DFT results

| Formula | Case | Theory | Remark | Activation barrier for polarization switching [meV per 4-atom cell] |
|---|---|---|---|---|
| monolayer GeSe in the SnS structure | at -2% strain along the armchair axis with the other axis held, uniform polarization reversal at fixed lattice | r²SCAN+rVV10 | not checked against measurements; the gap closes away from the polar form, so it's sensitive to the k-mesh | 328.30 |